Simulation summary

compound	system	theory	remark	result
amorphous In-Ga-Zn-O (In:Ga:Zn = 1:1:4)	Zn atom (with a share of the trapped electrons; neighbours O at 2.04, 2.07 and 2.11 Å; nearest metal Zn at 2.67 Å; 1.57 Å from the defect) at an O vacancy holding one H (charge -1; as H on metal; the missing O was bonded to 1 Ga and 2 Zn; nearest metals Zn at 1.6 Å, Zn at 1.7 Å, Zn at 2.1 Å, Zn at 2.2 Å and Zn at 3.3 Å)	HSE06 ΔSCF on r²SCAN geometries	not checked against measurements; a learned potential made the glass; it may ionize in a larger cell; metals trap two of the electrons, and in HSE06 such forms are almost never as stable as charge +1; includes a lasting rearrangement of the glass; without the cell's charged background, about 0.2 eV higher per unit of positive charge	Zn 2p core-level binding energy shift relative to the Zn average in the defect-free film -0.08 eV
amorphous HfO2 on amorphous InGaZnO4	Zn atom (bonded to 4 O at 1.93 to 2.16 Å; 2.2 Å from the defect's centre; 6.8 Å into the amorphous InGaZnO4 from the interface) at an O vacancy (charge 0; 6.5 Å into the amorphous InGaZnO4 from the interface) in a stack	HSE06 ΔSCF	atoms' shifts narrowly missed their lab check; one small model of the interface	Zn 2p core-level shift relative to the same atom in the defect-free structure 0.44 eV
amorphous In-Ga-Zn-O (In:Ga:Zn = 5:1:3)	Zn atom (neighbours O at 1.94, 2.02 and 2.03 Å; H at 1.65 Å; nearest metal Zn at 2.87 Å; 1.65 Å from the defect) at interstitial H (charge -1; as H on metal; nearest metals Zn at 1.7 Å, In at 1.8 Å, Zn at 2.6 Å, Zn at 3.1 Å and Ga at 3.2 Å)	r²SCAN ΔSCF	not checked against measurements; a learned potential made the glass; usually not the lowest form at this charge; without the cell's charged background, about 0.2 eV higher per unit of positive charge	Zn 2p core-level binding energy shift relative to the Zn average in the defect-free film -0.04 eV
amorphous InGaZnO4 (cooled at 3 K/ps)	Zn atom (neighbours O at 1.92, 1.99 and 2.14 Å; H at 1.66 Å; nearest metal Ga at 2.94 Å; 1.66 Å from the defect) at an O vacancy holding two H (charge 0; as two H on metals; the missing O was bonded to 3 In and 1 Zn; nearest metals Zn at 1.9 Å, In at 2.2 Å, In at 2.2 Å, In at 2.3 Å and Ga at 3.1 Å)	HSE06 ΔSCF on r²SCAN geometries	not checked against measurements; a learned potential made the glass	Zn 2p core-level binding energy shift relative to the Zn average in the defect-free film 0.15 eV
amorphous In-Ga-Zn oxide (In:Ga:Zn = 1:2:1)	Zn atom (neighbours O at 1.93, 1.99, 2.05 and 2.08 Å; nearest metal Ga at 2.88 Å; 2.45 Å from the defect) at interstitial H (charge +1; as a hydroxyl; nearest metals Ga at 2.4 Å, Ga at 2.4 Å, Zn at 2.4 Å, Ga at 2.7 Å and Zn at 2.8 Å)	LAK ΔSCF on r²SCAN geometries	not checked against measurements; a learned potential made the glass; without the cell's charged background, about 0.2 eV higher per unit of positive charge	Zn 2p core-level binding energy shift relative to the Zn average in the defect-free film 0.25 eV
amorphous Ga-Zn oxide (Ga:Zn = 1:5)	Zn atom (neighbours O at 1.87, 1.94, 2.00 and 2.07 Å; nearest metal Zn at 3.02 Å; 2.45 Å from the defect) at interstitial H (charge +1; as a hydroxyl; nearest metals Zn at 2.3 Å, Zn at 2.4 Å, Zn at 2.5 Å, Zn at 2.7 Å and Zn at 3.0 Å)	r²SCAN ΔSCF	not checked against measurements; a learned potential made the glass; without the cell's charged background, about 0.2 eV higher per unit of positive charge	Zn 2p core-level binding energy shift relative to the Zn average in the defect-free film -0.14 eV
amorphous In-Ga-Zn-O (In:Ga:Zn = 1:3:6)	Zn atom (neighbours O at 1.89, 1.90 and 1.98 Å; nearest metal Ga at 2.71 Å; 2.4 Å from the defect) at an O vacancy (charge +2; the missing O was bonded to 1 Ga and 3 Zn; nearest metals Zn at 1.9 Å, Zn at 2.4 Å, Ga at 2.8 Å, Zn at 3.0 Å and Zn at 3.1 Å)	r²SCAN ΔSCF	not checked against measurements; a learned potential made the glass; without the cell's charged background, about 0.2 eV higher per unit of positive charge	Zn 2p core-level binding energy shift relative to the Zn average in the defect-free film 0.49 eV
amorphous In-Ga-Zn-O (In:Ga:Zn = 4:2:3)	Zn atom (neighbours O at 1.90, 2.00, 2.02 and 2.05 Å; nearest metal Zn at 2.91 Å; 2.43 Å from the defect) at interstitial H (charge +1; as a hydroxyl; nearest metals Zn at 2.3 Å, Zn at 2.4 Å, Zn at 2.8 Å, In at 2.9 Å and Zn at 2.9 Å)	r²SCAN ΔSCF	not checked against measurements; a learned potential made the glass; without the cell's charged background, about 0.2 eV higher per unit of positive charge	Zn 2p core-level binding energy shift relative to the Zn average in the defect-free film 0.08 eV
amorphous In-Ga-Zn-O (In:Ga:Zn = 2:2:1)	Zn atom (neighbours O at 1.95, 1.97, 1.97 and 2.02 Å; nearest metal Ga at 2.94 Å), defect-free, quenched sample 7	HSE06 ΔSCF on r²SCAN geometries	not checked against measurements; a learned potential made the glass	Zn 2p core-level binding energy shift relative to the Zn average in the defect-free film -0.06 eV
amorphous In-Ga-Zn-O (In:Ga:Zn = 1:1:2)	Zn atom (neighbours O at 1.90, 1.98, 2.02 and 2.06 Å; nearest metal Zn at 3.05 Å; 2.55 Å from the defect) at interstitial H (charge +1; as a hydroxyl; nearest metals Zn at 2.5 Å, Zn at 2.6 Å, In at 2.8 Å, Zn at 2.8 Å and Zn at 2.9 Å)	r²SCAN ΔSCF	not checked against measurements; a learned potential made the glass; without the cell's charged background, about 0.2 eV higher per unit of positive charge	Zn 2p core-level binding energy shift relative to the Zn average in the defect-free film -0.14 eV
amorphous oxide of In and Zn in the atomic ratio 1:3	Zn atom (neighbours O at 1.97, 1.98 and 2.03 Å; H at 1.68 Å; nearest metal Zn at 2.91 Å; 1.68 Å from the defect) at an O vacancy holding one H (charge +1; as H on metal; the missing O was bonded to 1 In and 3 Zn; nearest metals Zn at 2.0 Å, Zn at 2.0 Å, In at 2.4 Å, Zn at 2.4 Å and Zn at 3.2 Å)	r²SCAN ΔSCF	not checked against measurements; a learned potential made the glass; without the cell's charged background, about 0.2 eV higher per unit of positive charge	Zn 2p core-level binding energy shift relative to the Zn average in the defect-free film 0.41 eV
amorphous oxide of Ga and Zn in the atomic ratio 1:1	Zn atom (with a share of the trapped electrons; neighbours O at 1.96, 2.01 and 2.21 Å; nearest metal Ga at 2.38 Å; 1.82 Å from the defect) at an O vacancy holding one H (charge -1; as H on metal; the missing O was bonded to 2 Ga and 2 Zn; nearest metals Ga at 1.3 Å, Zn at 1.8 Å, Zn at 2.1 Å, Zn at 3.2 Å and Zn at 3.4 Å)	r²SCAN ΔSCF	not checked against measurements; a learned potential made the glass; metals trap two of the electrons, and in HSE06 such forms are almost never as stable as charge +1; without the cell's charged background, about 0.2 eV higher per unit of positive charge	Zn 2p core-level binding energy shift relative to the Zn average in the defect-free film -0.48 eV